Simulation summary

At the r²SCAN+rVV10 level, PbGeSi₃ [R3m, No. 160] (lattice fixed to that of SnGeSi₃) shows a density of electronic states g(E) within roughly 0.2 eV on either side of the Fermi level of 0.108 states/eV per atom.
According to LDA, Hf2InO [R3m] has an average volume per atom of 15.9 Å³ per atom.
According to r²SCAN+SOC, BeZnS₂ [Pmn2₁, No. 31] has an electron effective mass of 0.40 m_0.
At the r2SCAN level, Al₅N₂P₂Sb [R3m, No. 160] (under uniaxial strain of +0.75% in the [112̄0] direction) shows a lowest ω_opt(Γ) (< 0 if imaginary) of 51.98 cm^-1.